Simulation summary

A neutral indium vacancy (V_{In}) in tetragonal InGa2P3 (I-4m2, tetragonal) (periodic cell with 30 atoms) was studied in DFT-PBEsol, where its net spin moment of the cell equals 1.062 μB and its largest spin moment on one atom equals 0.090 μB.